First-principles data

Within optB88-vdW, trigonal Al₂Au₃Ca₂Pd [No. 156] is found to have a near-Fermi-level density of states (DOS, window half-width ≈ 0.2 eV) of 0.472 states/eV per atom.

C5H9NO3S [P1] was studied in optB86b-vdW, where its computed lowest direct band-gap energy E_dir equals 4.154 eV.

cubic AuRu₄Ta [No. 216] was studied in HSE06 hybrid DFT, where its volume equals 15 Å3/atom.

Within DFT (PBEsol), Lu2C [R-3m] (on the lattice of Y2C) is found to have a computed E_gap of 0.0 eV.

Within HSE12, tetragonal LaMnNSi [No. 129] (NSP calculation) is found to have a computed E_gap of 0.0 eV.

LiLa2FeO6 [R-3] was studied in MVS (remark: not the ground state), where its max. atomic spin moment m_s equals 2.698 μB.

Within HSE06 hybrid DFT, cubic Ba₄Bi₃LiO₁₂ [No. 229] (uniaxially strained by +1% along [111]) is found to have a volume of 15 Å3/atom.

Within DFT (PBEsol), rhombohedral AsInMn₂Pd₄ [No. 166] is found to have a C13 of 104.1 GPa, a C33 of 246.3 GPa, a C44 of 23.91 GPa, a max. atomic spin moment m_s of 3.934 μB, a Hill-averaged Poisson ratio of 0.411 and a longitudinal sound speed in the polycrystalline material of 4.375 km s⁻¹.